First-principles data

We ran harmonic transition-state theory on RPBE//rev-vdW-DF2 on the reaction TaCp2* → Ta(cyclo[CCHCHCHCH])(Cp)* + H* on Si-terminated TaSi2(10-12) (remark: an adsorbate's ring lies on the surface, and has nearly left its metal; the surface itself rearranges) and found that its log10 k$_b$ (s⁻¹ per site, unit coverages) at 300 °C is 1.4.
When the reaction Zr(cyclo[C(CH3)CHCCHCH])(MeCp)* → Zr(MeCp)* + cyclo[C(CH3)CHCCHCH]* on Al-terminated D023-ZrAl3(110) is calculated with harmonic transition-state theory on r²SCAN+rVV10//rev-vdW-DF2 (remark: the same calculation in rev-vdW-DF2 missed its lab check on barriers; the saddle has no imaginary mode on a rigid slab; the barrier may be too low, as DFT didn't follow the whole path; DFT didn't follow the whole path), the log10 k$_b$ (s⁻¹ per site, unit coverages) at 300 °C is 4.0.
When the decomposition of surface-bound SiH$_2$I to surface-bound SiH$_2$ and I on Si-terminated ZrSi$_2$(021) (c < a < b) is calculated with harmonic transition-state theory on rev-vdW-DF2 (remark: this method missed its lab check on barriers), the log10 k$_b$ (s⁻¹ per site, unit coverages) at 300 °C is 4.9.
When the reaction TiCpCl2* → TiCpCl* + Cl* on Si/Ti-terminated Ti5Si3(0001) is calculated with harmonic transition-state theory on RPBE//rev-vdW-DF2 (remark: the program warned about an electronic state), the log10 k$_b$ (s⁻¹ per site, unit coverages) at 300 °C is 6.0.
When the reaction SiH3CH3* → CH3* + SiH3* on Si-terminated IrSi(011) (axes b < a < c) precovered with 4.4 PF3 per nm² (1.57 nm² cell) is calculated with harmonic transition-state theory on optB88-vdW//rev-vdW-DF2 (remark: the same calculation in rev-vdW-DF2 missed its lab check on clean surfaces' barriers; an adsorbed state may be short-lived), the log10 k$_b$ (s⁻¹ per site, unit coverages) at 300 °C is -6.6.
We ran harmonic transition-state theory on RPBE//rev-vdW-DF2 on dissociation of adsorbed SiCl$_4$ into adsorbed SiCl$_3$ and adsorbed Cl on Ni-terminated δ-Ni$_2$Si(100), axes ordered b < a < c, at a PF$_3$ precoverage of 2.9 nm⁻² (1.05 nm² cell) (remark: the layer rearranges into a higher form than its reference, and a lower one may exist; the saddle is mainly another motion than the bond's breaking) and found that its log10 k$_b$ (s⁻¹ per site, unit coverages) at 300 °C is 0.1.
When the reaction SiH$_3$CH$_3$* → CH$_3$* + SiH$_3$* on Si-terminated tetragonal MoSi$_2$(112) precovered with 6.5 Br per nm² (1.24 nm² cell) is calculated with harmonic transition-state theory on r²SCAN+rVV10//rev-vdW-DF2 (remark: the same calculation in rev-vdW-DF2 missed its lab check on clean surfaces' barriers; the surface itself rearranges; the layer rearranges into a higher form than its reference, and a lower one may exist; the layer has a lower arrangement that the search missed), the log10 k$_b$ (s⁻¹ per site, unit coverages) at 300 °C is -11.8.
When the reaction Co(tmeda)Cl2* + O* → Co(CH3N(CH3)CH2CHN(CH3)CH3)Cl2* + OH* on Co(0001) (tmeda: tetramethylethylenediamine) is calculated with harmonic transition-state theory on optB88-vdW//rev-vdW-DF2 (remark: the same calculation in rev-vdW-DF2 missed its lab check on barriers; the barrier may be far too high, as the path may not begin at the reactant's lowest pose; further bonds break past the saddle), the log10 k$_b$ (s⁻¹ per site, unit coverages) at 300 °C is 2.4.
When the reaction CH3OH* → CH2OH* + H* on Ir(111) precovered with 1.9 (EtCp) per nm² (1.61 nm² cell) is calculated with harmonic transition-state theory on RPBE//rev-vdW-DF2, the log10 k$_b$ (s⁻¹ per site, unit coverages) at 300 °C is 2.9.
We ran harmonic transition-state theory on optB88-vdW//rev-vdW-DF2 on the splitting of surface-bound Ta(CH$_3$O)$_5$(NH$_2$) into surface-bound Ta(CH$_3$O)$_4$(NH$_2$) and CH$_3$O on the nitrogen-terminated (10$\bar{1}$1) face of the epsilon phase of TaN (remark: the same calculation in rev-vdW-DF2 missed its lab check on barriers; a bond is so stretched that an adsorbate may be little more than its pieces; an earlier saddle may be higher; no saddle was found on the path) and found that its log10 k$_b$ (s⁻¹ per site, unit coverages) at 300 °C is -6.8.
We ran harmonic transition-state theory on rev-vdW-DF2 on the reaction ScI* + H* → Sc* + HI* on Sc/Si-terminated ScSi(010) (axes c < a < b) (remark: this method missed its lab check on barriers; the saddle is mainly another motion than the bond's breaking) and found that its log10 k$_b$ (s⁻¹ per site, unit coverages) at 300 °C is 12.9.
When the dissociation of adsorbed Si$_3$H$_8$ into adsorbed SiH$_3$SiH$_2$ and SiH$_3$ on the Ni/Si-terminated NiSi(111) surface bearing 8.6 CO per nm² (1.16 nm² cell) is calculated with harmonic transition-state theory on r²SCAN+rVV10//rev-vdW-DF2 (remark: the same calculation in rev-vdW-DF2 missed its lab check on clean surfaces' barriers; the surface itself rearranges; the layer rearranges into a higher form than its reference, and a lower one may exist; the barrier may be too high, as the path starts above the reactants' lowest state), the log10 k$_b$ (s⁻¹ per site, unit coverages) at 300 °C is -15.6.
We ran harmonic transition-state theory on r²SCAN+rVV10//rev-vdW-DF2 on hydrogenation of the surface acac ligand to Hacac* by N$_2$H$_4$*, leaving NH$_2$NH*, on Rh(100) (Hacac: acetylacetone (enol), acac: acetylacetonate) (remark: the same calculation in rev-vdW-DF2 missed its lab check on barriers) and found that its log10 k$_b$ (s⁻¹ per site, unit coverages) at 300 °C is 5.8.
When the reaction CH3OH* + Cl* → CH3O* + HCl* on Mo(110) precovered with 8.9 Cl per nm² (1.12 nm² cell) is calculated with harmonic transition-state theory on optB88-vdW//rev-vdW-DF2 (remark: the same calculation in rev-vdW-DF2 missed its lab check on clean surfaces' barriers; the layer rearranges into a higher form than its reference, and a lower one may exist; the saddle has no imaginary mode on a rigid slab), the log10 k$_b$ (s⁻¹ per site, unit coverages) at 300 °C is 3.4.
When the OH* → H* + O* step on Si-terminated Mo$_3$Si(110) carrying a preadsorbed silicon density of 17.7 per nm² (1.35 nm² cell) is calculated with harmonic transition-state theory on optB88-vdW//rev-vdW-DF2 (remark: the same calculation in rev-vdW-DF2 missed its lab check on clean surfaces' barriers; the surface itself rearranges; the layer rearranges into a lower form than its reference; the search may have missed a lower arrangement of the layer; the barrier may be too low, as DFT didn't follow the whole path), the log10 k$_b$ (s⁻¹ per site, unit coverages) at 300 °C is -0.9.
We ran harmonic transition-state theory on optB88-vdW//rev-vdW-DF2 on the reaction Mo(NH2)(CO)4* → Mo(NH)(CO)4* + H* on Mo/N-terminated β-Mo2N(001) (remark: the same calculation in rev-vdW-DF2 missed its lab check on barriers; the barrier may be far too high, as the path may not begin at the reactant's lowest pose) and found that its log10 k$_b$ (s⁻¹ per site, unit coverages) at 300 °C is 2.3.
We ran harmonic transition-state theory on RPBE//rev-vdW-DF2 on SiH$_3$Cl* → SiH$_2$Cl* + H* on CsCl-type RuSi(110), Ru/Si termination, 6.2 CO per nm² precoverage (0.97 nm² cell) and found that its log10 k$_b$ (s⁻¹ per site, unit coverages) at 300 °C is 4.7 and its base-10 logarithm of the reaction probability per incident gas molecule at 300 °C, if not blocked by the layer is -10.6.
When the reaction AlH(CH$_3$)$_2$* → AlH(CH$_3$)* + CH$_3$* on the Al/Sc termination of Al$_3$Sc(111) precovered by CH$_3$ at 8.6 per nm² (1.16 nm² cell) is calculated with harmonic transition-state theory on r²SCAN+rVV10//rev-vdW-DF2 (remark: the same calculation in rev-vdW-DF2 missed its lab check on clean surfaces' barriers; the layer rearranges into a higher form than its reference, and a lower one may exist), the log10 k$_b$ (s⁻¹ per site, unit coverages) at 300 °C is 8.9.
We ran harmonic transition-state theory on r²SCAN+rVV10//rev-vdW-DF2 on the reaction Al(C2H5)2(Cp)* → Al(C2H5)2* + (Cp)* on Al-terminated Ni2Al3(10-11) (remark: the same calculation in rev-vdW-DF2 missed its lab check on barriers; the barrier may be too low, as DFT didn't follow the whole path) and found that its log10 k$_b$ (s⁻¹ per site, unit coverages) at 300 °C is 5.9 and its log10 γ at 300 °C, γ = reaction probability per gas-surface collision is 0.0.
When the reaction Ru(cymene)(chd)* → Ru(cyclo[C(CH(CH3)2)CHCHC(CH2)CHCH])(chd)* + H* on Ru(0001) (chd: 1,3-cyclohexadiene, cymene: p-cymene) is calculated with harmonic transition-state theory on r²SCAN+rVV10//rev-vdW-DF2 (remark: the same calculation in rev-vdW-DF2 missed its lab check on barriers; an adsorbate's ring lies on the surface, and has nearly left its metal), the log10 k$_b$ (s⁻¹ per site, unit coverages) at 300 °C is -17.5.
We ran harmonic transition-state theory on RPBE//rev-vdW-DF2 on the reaction Si2H6* → 2 SiH3* on Co/Si-terminated CoSi(100) precovered with 1.9 (Cp) per nm² (1.56 nm² cell) and found that its log10 k$_b$ (s⁻¹ per site, unit coverages) at 300 °C is 4.9 and its base-10 logarithm of the reaction probability per incident gas molecule at 300 °C, if not blocked by the layer is -0.4.
We ran harmonic transition-state theory on r²SCAN+rVV10//rev-vdW-DF2 on the reaction Hf(NH3)Cl* → Hf(NH3)* + Cl* on Hf/N-terminated HfN(100) (remark: the same calculation in rev-vdW-DF2 missed its lab check on barriers; a lower minimum than the products' lies just after the saddle) and found that its log10 k$_b$ (s⁻¹ per site, unit coverages) at 300 °C is 10.8.
We ran harmonic transition-state theory on RPBE//rev-vdW-DF2 on the reaction RhCl(CO)* → RhCl* + CO* on Al/Rh-terminated RhAl(110) precovered with 4.0 Cl per nm² (1.01 nm² cell) (remark: the barrier may be too high, as the path starts above the reactants' lowest state) and found that its log10 k$_b$ (s⁻¹ per site, unit coverages) at 300 °C is 6.9.
We ran harmonic transition-state theory on r²SCAN+rVV10//rev-vdW-DF2 on the surface reaction SiH$_3$CH$_3$* → SiH$_2$CH$_3$* + H* over MnP-structured RhSi(011), Si-terminated, axes b < a < c, with a preadsorbed Cl density of 8.8 per nm² (1.58 nm² cell) (remark: the same calculation in rev-vdW-DF2 missed its lab check on clean surfaces' barriers; may be too fast, as any rise to the separated fragments isn't counted) and found that its log10 k$_b$ (s⁻¹ per site, unit coverages) at 300 °C is 4.7.
We ran harmonic transition-state theory on rev-vdW-DF2 on AlH(CH$_3$)$_2$* → AlH(CH$_3$)* + CH$_3$* on Cl-precovered, Al-terminated Al$_3$Ti(110) (10.0 Cl/nm²) (1.4 nm² cell) (remark: this method missed its lab check on clean surfaces' barriers; the surface itself rearranges; the layer rearranges into a lower form than its reference; an adsorbed state may be short-lived; the layer has a lower arrangement that the search missed; may include a further rebuilding of the surface; only an estimate, as no saddle converged) and found that its log10 k$_b$ (s⁻¹ per site, unit coverages) at 300 °C is 10.0.
We ran harmonic transition-state theory on RPBE//rev-vdW-DF2 on the reaction CH3C(CH3)CH3* → CH3C(CH2)CH3* + H* on Al/Ru-terminated RuAl(110) and found that its log10 k$_b$ (s⁻¹ per site, unit coverages) at 300 °C is 5.5.
When the reaction Hf(cyclo[C(CH2)CHCHCHCH])(CH3O)(MeCp)(CH3)* → Hf(CH3O)(MeCp)(CH3)* + cyclo[C(CH2)CHCHCHCH]* on Si-terminated HfSi(210) (axes b < c < a) is calculated with harmonic transition-state theory on r²SCAN+rVV10//rev-vdW-DF2 (remark: the same calculation in rev-vdW-DF2 missed its lab check on barriers), the log10 k$_b$ (s⁻¹ per site, unit coverages) at 300 °C is -0.9.
We ran harmonic transition-state theory on optB88-vdW//rev-vdW-DF2 on loss of one F atom from adsorbed PF$_3$ to the surface, forming PF$_2$* and F*, on Al-terminated NiAl(100) (remark: the same calculation in rev-vdW-DF2 missed its lab check on barriers; an adsorbate has partly split; further bonds break past the saddle) and found that its log10 k$_b$ (s⁻¹ per site, unit coverages) at 300 °C is -4.1.
When the reaction NiCp(NO)* → Ni(NO)* + (Cp)* on Ni(111) is calculated with harmonic transition-state theory on r²SCAN+rVV10//rev-vdW-DF2 (remark: the same calculation in rev-vdW-DF2 missed its lab check on barriers; a ligand is bound by another atom than usual; only an estimate, as no saddle converged), the log10 k$_b$ (s⁻¹ per site, unit coverages) at 300 °C is 5.7.
When the dissociation of adsorbed WOF$_4$ into adsorbed WOF$_3$ and F on O-covered, Si-terminated tetragonal WSi$_2$(112) (12.1 O nm⁻²) (1.24 nm² cell) is calculated with harmonic transition-state theory on rev-vdW-DF2 (remark: this method missed its lab check on clean surfaces' barriers; the surface itself rearranges; the layer rearranges into a higher form than its reference, and a lower one may exist; the barrier may be too high, as the path starts above the reactants' lowest state; may include a further rebuilding of the surface; DFT didn't follow the whole path; an earlier saddle may be higher), the log10 k$_b$ (s⁻¹ per site, unit coverages) at 300 °C is -1.6.
When the reaction SiHCl3* → SiHCl2* + Cl* on Si-terminated NiSi2(111) precovered with 1.7 PF3 per nm² (1.15 nm² cell) is calculated with harmonic transition-state theory on r²SCAN+rVV10//rev-vdW-DF2 (remark: the same calculation in rev-vdW-DF2 missed its lab check on clean surfaces' barriers; an adsorbed state may be short-lived; DFT didn't follow the whole path), the log10 k$_b$ (s⁻¹ per site, unit coverages) at 300 °C is -3.1.
We ran harmonic transition-state theory on RPBE//rev-vdW-DF2 on the elementary step Ti(NH$_2$)(HI)I$_2$* → Ti(NH$_2$)I$_2$* + HI* on TiN(100) with mixed N/Ti termination (remark: no saddle was found on the path) and found that its log10 k$_b$ (s⁻¹ per site, unit coverages) at 300 °C is 12.1.